Crystal & System & Functional & Remark & Result \\
\hline
gaseous PClBr2 & name: dibromochlorophosphine & ωB97M-V//ωB97X-D3(BJ) & - & vertical ionization potential 10.01 eV \\
gaseous Ti(allyl)Cl3 & name: (allyl)trichlorotitanium & PBE0-D3(BJ)//ωB97X-D3(BJ) & not checked against measurements & vertical ionization potential 9.05 eV; IE_ad (rearranged cation structure) 8.59 eV; EA (vertical) 2.01 eV; AEA 2.45 eV; anion VDE 2.78 eV \\
gaseous Co(tmeda) & name: (tetramethylethylenediamine)cobalt & r²SCAN-D4//ωB97X-D3(BJ) & not checked against measurements; a ground state's spin is unsure; not a one-electron transition, so may not be a spectrum's first strong band & vertical ionization potential 4.87 eV \\
gaseous Ir(PF3)2 & name: bis(trifluorophosphine)iridium & ωB97M-V//ωB97X-D3(BJ) & not checked against measurements & vertical ionization potential 8.17 eV; ionization energy (adiabatic) 7.51 eV; EA (vertical) 1.93 eV; AEA 2.67 eV; anion VDE 3.16 eV \\
gaseous IrS2 & name: iridium disulfide & B2GP-PLYP-D3(BJ)//ωB97X-D3(BJ) & not checked against measurements; spin-contaminated & vertical ionization potential 9.19 eV \\
gaseous SF & name: sulfur monofluoride & r²SCAN-D4//ωB97X-D3(BJ) & not checked against measurements & vertical ionization potential 10.14 eV; EA (vertical) 1.93 eV; anion VDE 2.27 eV \\
gaseous Sb(OMe)2 & name: dimethoxoantimony & ωB97M-V//ωB97X-D3(BJ) & not checked against measurements & vertical ionization potential 7.64 eV; ionization energy (adiabatic) 7.02 eV; EA (vertical) 0.94 eV; AEA 1.20 eV; anion VDE 1.34 eV \\
gaseous ZnMe2(OMe2) & name: (dimethyl ether)dimethylzinc & r²SCAN-D4//ωB97X-D3(BJ) & not checked against measurements & vertical ionization potential 8.50 eV; ionization energy (adiabatic) 7.67 eV \\
gaseous EtC≡CEt & name: 3-hexyne & CCSD(T)//ωB97X-D3(BJ) & - & vertical ionization potential 9.57 eV; ionization energy (adiabatic) 9.27 eV \\
gaseous MeCN & name: acetonitrile & ωB97M-V//ωB97X-D3(BJ) & - & vertical ionization potential 12.27 eV; ionization energy (adiabatic) 11.86 eV \\
gaseous PhCOOH & name: benzoic acid & B2GP-PLYP-D3(BJ)//ωB97X-D3(BJ) & - & vertical ionization potential 9.62 eV; ionization energy (adiabatic) 9.37 eV; AEA 0.06 eV \\
gaseous GeH3(NMe2) & name: (dimethylamino)germane & ωB97M-V//ωB97X-D3(BJ) & not checked against measurements & vertical ionization potential 8.34 eV; ionization energy (adiabatic) 7.72 eV \\
gaseous SiHF2I & name: difluoroiodosilane & ωB97M-V//ωB97X-D3(BJ) & - & vertical ionization potential 10.36 eV; ionization energy (adiabatic) 9.94 eV \\
gaseous HfMe3 & name: trimethylhafnium & r²SCAN-D4//ωB97X-D3(BJ) & not checked against measurements & vertical ionization potential 6.62 eV; ionization energy (adiabatic) 6.19 eV; EA (vertical) 0.27 eV; AEA 0.35 eV; anion VDE 0.38 eV \\
gaseous SiFCl2Br & name: bromodichlorofluorosilane & r²SCAN-D4//ωB97X-D3(BJ) & this method's mean absolute error is over its lab check's limit & vertical ionization potential 10.96 eV \\
gaseous ZnCl(hfac) & name: chloro(hexafluoroacetylacetonato)zinc & ωB97M-V//ωB97X-D3(BJ) & not checked against measurements & vertical ionization potential 10.49 eV; ionization energy (adiabatic) 10.00 eV; EA (vertical) 1.70 eV; AEA 2.24 eV; anion VDE 2.70 eV \\
gaseous RhCp(CO)(CNMe) & name: carbonyl(cyclopentadienyl)(methyl isocyanide)rhodium & PBE0-D3(BJ)//ωB97X-D3(BJ) & not checked against measurements & vertical ionization potential 6.71 eV; ionization energy (adiabatic) 6.51 eV; AEA 0.19 eV; anion VDE 1.28 eV \\
gaseous TaHF & name: fluorohydridotantalum & PBE0-D3(BJ)//ωB97X-D3(BJ) & not checked against measurements; a ground state's spin is unsure & vertical ionization potential 7.95 eV; ionization energy (adiabatic) 7.60 eV; EA (vertical) 0.92 eV; AEA 0.95 eV \\
gaseous Se(SiMe3)2 & name: bis(trimethylsilyl)selenium & B2GP-PLYP-D3(BJ)//ωB97X-D3(BJ) & not checked against measurements & vertical ionization potential 8.24 eV; ionization energy (adiabatic) 7.85 eV \\
gaseous Fe(O2CH)2 & name: bis(formato)iron & r²SCAN-D4//ωB97X-D3(BJ) & not checked against measurements & vertical ionization potential 8.62 eV; ionization energy (adiabatic) 8.23 eV; EA (adiabatic, to the rearranged anion) 1.34 eV; anion vertical detachment energy (after anion rearrangement) 2.37 eV \\
gaseous MnH(CO)2 & name: dicarbonylhydridomanganese & r²SCAN-D4//ωB97X-D3(BJ) & not checked against measurements; a ground state's spin is unsure & vertical ionization potential 7.50 eV; ionization energy (adiabatic) 7.23 eV; EA (vertical) 1.30 eV; AEA 1.75 eV \\
gaseous ZnEt(NCO) & name: ethyl(isocyanato)zinc & B2GP-PLYP-D3(BJ)//ωB97X-D3(BJ) & not checked against measurements & vertical ionization potential 10.50 eV; ionization energy (adiabatic) 9.64 eV; AEA 0.25 eV; anion VDE 1.30 eV \\
gaseous TiBr3 & name: titanium tribromide & PBE0-D3(BJ)//ωB97X-D3(BJ) & - & vertical ionization potential 8.89 eV \\
gaseous AlCpCl & name: chloro(cyclopentadienyl)aluminium & CCSD(T)//ωB97X-D3(BJ) & not checked against measurements & vertical ionization potential 7.09 eV; ionization energy (adiabatic) 5.88 eV; EA (vertical) 0.94 eV; EA (adiabatic, to the rearranged anion) 1.87 eV; anion vertical detachment energy (after anion rearrangement) 3.04 eV \\